{"compound": "platinum", "experimental value": "bulk modulus = 278.3 GPa (298 K, isothermal)", "method": "DFT-r2SCAN", "compression modulus [GPa]": 273}
{"compound": "rock-salt LaP", "space_group": "Fm-3m", "system": "at 6 GPa", "experimental value": "LaP (Fm-3m) at ambient pressure: bulk modulus = 67 GPa", "method": "DFT-PBEsol", "compression modulus [GPa]": 100}
{"compound": "MgZnSe2", "space_group": "P3m1", "system": "-1% biaxial strain in the (0001) plane", "method": "DFT-PBEsol", "compression modulus [GPa]": 58}
{"compound": "half-Heusler yttrium platinum antimonide", "method": "DFT-PBEsol", "compression modulus [GPa]": 111}
{"compound": "rhombohedral ordered Sc0.25Ga0.25Al0.5N", "space_group": "R3m, rhombohedral", "method": "DFT-PBEsol", "compression modulus [GPa]": 239}
{"compound": "CuAl5", "space_group": "P2/m", "method": "MACE-MPA-0 (machine-learned potential)", "compression modulus [GPa]": 85}
{"compound": "NbRu3Al2", "space_group": "P-3m1", "method": "DFT-PBEsol", "compression modulus [GPa]": 238}
{"compound": "trigonal MgHgZnTe3", "space_group": "P3m1, trigonal", "method": "DFT-PBEsol", "compression modulus [GPa]": 42}